DFT (PBE) run on ReSTe (P3m1, trigonal) (remark: doubtful: it includes the strain energy of another functional's geometry) finished: heat of formation = 0.05 eV per atom